Calculated properties

When first intermediate, Ge-Si oxidation of GeH(OH)2-SiH3 (SiGe cluster) by H2SO5, aq. (3 further explicit waters, etchant at 1 mol/L, its parts already together, multistep oxidation; at this point: with the bond whole) is calculated with B3LYP-D4/C-PCM, the interatomic distance r(Ge-Si) for the bond to the departing group is 2.479 Å.
When the Mg_Ga–O_As center in GaAs (charge 0, atom: O with 2 Ga at 1.97 Å and 1 Mg at 2.00 Å, part of the defect) is calculated with PBEsol ΔSCF on r2SCAN geometries (remark: such values missed their lab check; one k-point can split like atoms by about 0.3 eV; less sure, as charge may have moved towards the hole), the O 1s XPS chemical shift vs. O on the As site (q = +1) is -0.38 eV.
When the (0001) surface of AlN, three quarters of its topmost aluminum atoms capped by OH and the remainder by H2O, following adsorption of 4.0 HCl per square nanometer (1.00 nm² cell) is calculated with r2SCAN+rVV10 (remark: a rebuilt layer, which a real surface needn't reach; from a provisional projection; the polar slab has an unscreened field; the starting surface has a lower form), the H-N ICOHP (avg.), added H attached to 1 N is -9.10 eV and the mean ICOBI per H–N bond, added H with 1 N neighbors is 0.81.
We ran r2SCAN on an O atom (bonded to 2 In and 1 Zn; 2.34 Å from the defect) at an O vacancy with one H 4.2 Å away (charge -1; as H on metal; the missing O was bonded to 2 In and 1 Zn; the metals nearest to the vacant site are In at 1.6 Å, In at 1.8 Å, Zn at 2.2 Å, Zn at 2.6 Å and In at 3.4 Å) in underdense amorphous InGaZnO4 of density 5.24 g/cm³ (remark: not checked against measurements; a learned potential made the glass; metals trap two of the electrons, and in HSE06 such forms are almost never as stable as charge +1; without the cell's charged background, about 0.2 eV higher per unit of positive charge; with the core hole its sign may differ) and found that its initial-state O 1s core-level shift (CLS) from the mean O binding energy in the defect-free film is -0.89 eV and its O 1s binding energy shift without final-state effects, relative to the same atom in the absence of the defect is -0.42 eV.
When the S_P–V_Ga center in GaP (charge -1, spin 1/2, about Cs symmetry, nucleus: P with 4 Ga at 2.36 to 2.38 Å, 3.95 Å from the atom with the most spin, mean of 2 alike) is calculated with r2SCAN on HSE06 geometries, the spin density integrated over the atom's Voronoi cell is 0.024 electrons.
When hydrogen transfer from cyclo[CH(SiH3)CHCHCHCH]* to the Ni/Si-terminated NiSi(010) surface (axes b < a < c), giving cyclo[CH(SiH2)CHCHCHCH]* + H* is calculated with RPBE//rev-vdW-DF2, the activation energy from the adsorbed reactant is 0.10 eV and the apparent activation energy relative to the gas-phase reactant is -0.93 eV.
We ran LC-ωPBE-D3(BJ)/SMD//B3LYP-D4 on the aqueous cleavage of the Si-Si bond of SiH2(NH2)-SiH3 (a cluster model of silicon-rich nitride) by F⁻ (3 further explicit waters, etchant at 1 mol/L, an alternative to the lowest path found, associative path) (remark: this method missed its lab check; rough, as a constrained structure stands in for a saddle) and found that its effective activation Gibbs energy at 25 °C (maximum rise above the lowest preceding minimum, reactants included) is 90.0 kJ/mol.
We ran TASK on r2SCAN geometries on GaSb (F-43m) with Zn replacing 3.12% of the Ga atoms (5.5×10²⁰ cm⁻³) (periodic array of neutral dopants, at the undoped r2SCAN+rVV10 lattice, no spin-orbit coupling) (remark: not checked against measurements) and found that its band velocity at E_F normalised to the undoped value after correction for band folding by the dopant array is 0.99, its fraction of spectral weight remaining in the unfolded band at the Fermi surface (FS) is 97 %, its Zn character of the band at the Fermi surface is 1.4 % and its wavefunction weight of the undoped band on the replaced atom at k_F is 0.7 %.
We ran r2SCAN+rVV10 on Zn/Ti co-substituted wurtzite AlN with cation-site fractions of 16.7% Zn and 16.7% Ti ((0001) film at +3% biaxial strain, one quasi-random Al32Zn8Ti8N48 cell, uniform polarization reversal through the layered hexagonal structure) (remark: this method missed its lab check; real films switch at far lower fields) and found that its intrinsic coercive field from max. dE/dP along the path, forward switching is 15.6 MV/cm and its intrinsic switching field from the maximum slope of the energy path, backward is 15.0 MV/cm.
When the Be_Ga defect in GaSb (charge -1, Td symmetry) is calculated with RPBE at r2SCAN's lattice, the mean bond length d_Be–Sb from the defect Be to its 4 nearest Sb atoms (64-atom host supercell, 1×1×1 k-mesh) is 2.457 Å.
We ran HSE06 ΔSCF on r2SCAN+rVV10 geometries on an N atom (in C12H33N4Zr; bonded to H, 2 C and Zr; donating an H bond to O) of reacted Zr(NEtMe)4 (turned into C12H33N4Zr (with H from the slab, on O)) on non-crystalline Al2O3 carrying 7.2 OH per nm² of surface (coverage 0.45 per nm²) (remark: not checked against measurements; one small patch, and a learned potential made the glass; the surface is metastable, as it has a lower form; other products may be lower) and found that its N 1s binding energy shift relative to N bonded to 2 C and Zr in gas-phase TEMAZ is 2.10 eV.
When Cu on Ga's site in luzonite Ga3AlAs4 in P-43m (an ordered alloy) is calculated with r2SCAN with HSE06 band edges + a polaron self-interaction correction (remark: less sure for a partly filled d or f shell; may be too deep; this method missed its lab check), the (−1/−2) level relative to the valence band maximum is 0.88 eV and the (−1/−2) level's depth below the conduction band minimum is 0.79 eV.